DFT results

Calculations on quartz-type GeO2 (0001) (5.7 Å thick layer) with PBEsol yield a VBM depth below vacuum of 8.15 eV.